Calculated properties

With optB88-vdW//rev-vdW-DF2, we obtain for a layer of adsorbed C5H5 on a Ru(10-11) slab (simulation cell of 0.93 nm² in the surface plane) (remark: not checked against measurements; a forced packing, past saturation) an E_f per adsorbate at 4.3 nm⁻² (average, referenced to CH4(g) and H2(g)) of 4.62 eV.
With r²SCAN+rVV10//rev-vdW-DF2, we obtain for a layer of (CH3)3CN adsorbed on the silicon-terminated (10-11) face of hexagonal-phase MoSi2 (simulation cell of 1.07 nm² in the surface plane) (remark: not checked against measurements; the surface itself rearranges; a forced packing, past saturation) a Ē_f per adsorbate (θ = 4.7 nm⁻², zero of energy: CH4(g), NH3(g), H2(g)) of 3.22 eV.
Calculations on Si adatom overlayer on Ir(211) (simulation cell of 1.09 nm² in the surface plane) with r²SCAN+rVV10//rev-vdW-DF2 yield an E_f per adsorbate at 12.8 nm⁻² (average, referenced to SiH4(g) and H2(g)) of -1.43 eV.
With optB88-vdW//rev-vdW-DF2, we obtain for an adlayer of CHC on Ru/Si-terminated CsCl-type RuSi(110) (0.97 nm² cell) (remark: not checked against measurements) an E_f per adsorbate at 1.0 nm⁻² (average, referenced to CH4(g) and H2(g)) of 3.30 eV, an E_f per adsorbate at 2.1 nm⁻² (average, referenced to CH4(g) and H2(g)) of 3.24 eV, an E_f per adsorbate at 4.1 nm⁻² (average, referenced to CH4(g) and H2(g)) of 3.23 eV, an E_f per adsorbate at 5.1 nm⁻² (average, referenced to CH4(g) and H2(g)) of 3.40 eV, an E_f per adsorbate at 6.2 nm⁻² (average, referenced to CH4(g) and H2(g)) of 3.60 eV and an E_f per adsorbate at 7.2 nm⁻² (average, referenced to CH4(g) and H2(g)) of 3.69 eV.
With rev-vdW-DF2, we obtain for a layer of adsorbed OH on Si-terminated ZrSi2(021) (lattice parameters c < a < b) (simulation cell of 0.92 nm² in the surface plane) (remark: not checked against measurements) an E_f per adsorbate at 1.1 nm⁻² (average, referenced to H2O(g) and H2(g)) of -1.46 eV and an E_f per adsorbate at 4.4 nm⁻² (average, referenced to H2O(g) and H2(g)) of -1.26 eV.
Calculations on an adlayer of CH3C on Ni/Si-terminated NiSi(010) (axes b < a < c) (1.16 nm² cell) with r²SCAN+rVV10//rev-vdW-DF2 (remark: not checked against measurements) yield an E_f per adsorbate at 0.9 nm⁻² (average, referenced to CH4(g) and H2(g)) of 1.53 eV, an E_f per adsorbate at 1.7 nm⁻² (average, referenced to CH4(g) and H2(g)) of 1.53 eV and an E_f per adsorbate at 3.5 nm⁻² (average, referenced to CH4(g) and H2(g)) of 1.62 eV.
With r²SCAN+rVV10//rev-vdW-DF2, we obtain for an adlayer of TiCp on Al-terminated Al3Ti(110) (simulation cell of 1.87 nm² in the surface plane) (remark: not checked against measurements; the program warned about an electronic state) an average formation energy per adsorbate at a coverage of 1.6 nm⁻², relative to bulk Ti and gas-phase CH4 and H2 of 4.34 eV and an average formation energy per adsorbate at a coverage of 4.3 nm⁻², relative to bulk Ti and gas-phase CH4 and H2 of 4.81 eV.
With rev-vdW-DF2, we obtain for an adlayer of WCp on W(110) (1.14 nm² cell) (remark: not checked against measurements; lies above a mixture of thinner and denser layers in rev-vdW-DF2) an average formation energy per adsorbate at a coverage of 1.8 nm⁻², relative to bulk W and gas-phase CH4 and H2 of 4.49 eV, an average formation energy per adsorbate at a coverage of 2.6 nm⁻², relative to bulk W and gas-phase CH4 and H2 of 4.35 eV and an average formation energy per adsorbate at a coverage of 4.4 nm⁻², relative to bulk W and gas-phase CH4 and H2 of 5.02 eV.
Calculations on an atomic H adlayer on Si-terminated HfSi(210) (b < c < a) (simulation cell of 1.07 nm² in the surface plane) with r²SCAN+rVV10//rev-vdW-DF2 (remark: not checked against measurements; lies above a mixture of thinner and denser layers in rev-vdW-DF2) yield a mean formation energy per adsorbate at 9.4 per nm², against H2(g) of -0.19 eV.
With RPBE//rev-vdW-DF2, we obtain for CH3O adsorbed on Mo(111) (simulation cell of 1.2 nm² in the surface plane) a Ē_f per adsorbate (θ = 0.8 nm⁻², zero of energy: CH4(g), H2O(g), H2(g)) of 0.44 eV, a Ē_f per adsorbate (θ = 3.3 nm⁻², zero of energy: CH4(g), H2O(g), H2(g)) of 0.40 eV, a Ē_f per adsorbate (θ = 5.8 nm⁻², zero of energy: CH4(g), H2O(g), H2(g)) of 0.41 eV, a Ē_f per adsorbate (θ = 6.7 nm⁻², zero of energy: CH4(g), H2O(g), H2(g)) of 0.43 eV, a Ē_f per adsorbate (θ = 8.3 nm⁻², zero of energy: CH4(g), H2O(g), H2(g)) of 0.55 eV and a Ē_f per adsorbate (θ = 10.0 nm⁻², zero of energy: CH4(g), H2O(g), H2(g)) of 0.87 eV.
With RPBE//rev-vdW-DF2, we obtain for an adlayer of atomic B on Rh(211) (1.07 nm² cell) an E_f per adsorbate at 0.9 nm⁻² (average, referenced to BH3(g) and H2(g)) of -1.82 eV.
Calculations on an adlayer of TiCp on Si-terminated C54-TiSi2(111) (simulation cell of 1.82 nm² in the surface plane) with RPBE//rev-vdW-DF2 (remark: not checked against measurements; the surface itself rearranges; a forced packing, past saturation; the program warned about an electronic state) yield an average formation energy per adsorbate at a coverage of 5.0 nm⁻², relative to bulk Ti and gas-phase CH4 and H2 of 6.40 eV.
With optB88-vdW//rev-vdW-DF2, we obtain for CHC-covered Al-terminated Al3Ta(110) (simulation cell of 1.4 nm² in the surface plane) (remark: not checked against measurements) an E_f per adsorbate at 0.7 nm⁻² (average, referenced to CH4(g) and H2(g)) of 3.22 eV.
With rev-vdW-DF2, we obtain for PtSi(011) (Si termination, axes b < a < c) with a CHC adlayer (simulation cell of 1.58 nm² in the surface plane) (remark: not checked against measurements; the surface itself rearranges) an E_f per adsorbate at 7.6 nm⁻² (average, referenced to CH4(g) and H2(g)) of 3.86 eV, an E_f per adsorbate at 10.1 nm⁻² (average, referenced to CH4(g) and H2(g)) of 4.06 eV and an E_f per adsorbate at 10.8 nm⁻² (average, referenced to CH4(g) and H2(g)) of 4.10 eV.
With rev-vdW-DF2, we obtain for an adlayer of atomic C on Al/Co-terminated CoAl(110) (0.91 nm² cell) (remark: not checked against measurements) an E_f per adsorbate at 1.1 nm⁻² (average, referenced to CH4(g) and H2(g)) of 1.47 eV, an E_f per adsorbate at 4.4 nm⁻² (average, referenced to CH4(g) and H2(g)) of 1.63 eV, an E_f per adsorbate at 5.5 nm⁻² (average, referenced to CH4(g) and H2(g)) of 1.91 eV and an E_f per adsorbate at 6.6 nm⁻² (average, referenced to CH4(g) and H2(g)) of 2.10 eV.
With r²SCAN+rVV10//rev-vdW-DF2, we obtain for O adatom overlayer on Co(0001) (simulation cell of 0.85 nm² in the surface plane) (remark: not checked against measurements; its magnetic state may differ from rev-vdW-DF2's) a mean formation energy per adsorbate at 4.7 per nm², against O2(g) of -2.85 eV, a mean formation energy per adsorbate at 7.1 per nm², against O2(g) of -2.71 eV, a mean formation energy per adsorbate at 9.4 per nm², against O2(g) of -2.41 eV, a mean formation energy per adsorbate at 11.8 per nm², against O2(g) of -2.23 eV, a mean formation energy per adsorbate at 14.1 per nm², against O2(g) of -2.07 eV and a mean formation energy per adsorbate at 15.3 per nm², against O2(g) of -2.00 eV.
With rev-vdW-DF2, we obtain for an adlayer of atomic Al on Al-terminated θ-CuAl2(001) (simulation cell of 1.46 nm² in the surface plane) (remark: not checked against measurements; lies above a mixture of thinner and denser layers in rev-vdW-DF2) an average formation energy per adsorbate at a coverage of 2.7 nm⁻², relative to bulk Al of 0.10 eV, an average formation energy per adsorbate at a coverage of 5.5 nm⁻², relative to bulk Al of 0.06 eV and an average formation energy per adsorbate at a coverage of 8.2 nm⁻², relative to bulk Al of 0.01 eV.
Calculations on Al(CH3) adsorbed on Ni(111) (simulation cell of 0.85 nm² in the surface plane) with optB88-vdW//rev-vdW-DF2 (remark: not checked against measurements; at best metastable in rev-vdW-DF2; lies above a mixture of thinner and denser layers in rev-vdW-DF2) yield an average formation energy per adsorbate at a coverage of 11.8 nm⁻², relative to bulk Al and gas-phase CH4 and H2 of -0.12 eV.
With rev-vdW-DF2, we obtain for an adlayer of CH3O on Si-terminated IrSi(011) (axes b < a < c) (1.57 nm² cell) (remark: not checked against measurements; the surface itself rearranges; may be far too high, as forms that rebuild the surface were set aside) a Ē_f per adsorbate (θ = 12.7 nm⁻², zero of energy: CH4(g), H2O(g), H2(g)) of 0.99 eV.
With optB88-vdW//rev-vdW-DF2, we obtain for CN-covered Al-terminated RuAl(100) (simulation cell of 1.07 nm² in the surface plane) (remark: not checked against measurements; the surface itself rearranges; at best metastable in rev-vdW-DF2; may be far too high, as forms that rebuild the surface were set aside) a Ē_f per adsorbate (θ = 11.2 nm⁻², zero of energy: CH4(g), NH3(g), H2(g)) of 2.53 eV.
Calculations on acac-covered Cu(111) (1.41 nm² cell, acac: acetylacetonate) with optB88-vdW//rev-vdW-DF2 (remark: not checked against measurements) yield a Ē_f per adsorbate (θ = 5.0 nm⁻², zero of energy: CH4(g), H2O(g), H2(g)) of 5.21 eV.
Calculations on (CH3)3CN-covered Si-terminated NbSi2(10-12) (simulation cell of 2.05 nm² in the surface plane) with RPBE//rev-vdW-DF2 (remark: not checked against measurements; lies above a mixture of thinner and denser layers in rev-vdW-DF2) yield a Ē_f per adsorbate (θ = 3.4 nm⁻², zero of energy: CH4(g), NH3(g), H2(g)) of 4.09 eV.
With rev-vdW-DF2, we obtain for an adlayer of acac on Si-terminated CoSi2(111) (1.49 nm² cell, acac: acetylacetonate) (remark: not checked against measurements) a Ē_f per adsorbate (θ = 0.7 nm⁻², zero of energy: CH4(g), H2O(g), H2(g)) of 4.26 eV, a Ē_f per adsorbate (θ = 1.3 nm⁻², zero of energy: CH4(g), H2O(g), H2(g)) of 4.27 eV, a Ē_f per adsorbate (θ = 2.0 nm⁻², zero of energy: CH4(g), H2O(g), H2(g)) of 4.31 eV, a Ē_f per adsorbate (θ = 2.7 nm⁻², zero of energy: CH4(g), H2O(g), H2(g)) of 4.27 eV and a Ē_f per adsorbate (θ = 3.4 nm⁻², zero of energy: CH4(g), H2O(g), H2(g)) of 4.51 eV.
With optB88-vdW//rev-vdW-DF2, we obtain for atomic O adlayer on Si-terminated NiSi2(111) (simulation cell of 1.15 nm² in the surface plane) (remark: not checked against measurements; the surface itself rearranges; lies above a mixture of thinner and denser layers in rev-vdW-DF2; may be far too high, as forms that rebuild the surface were set aside) a mean formation energy per adsorbate at 10.4 per nm², against O2(g) of -2.98 eV.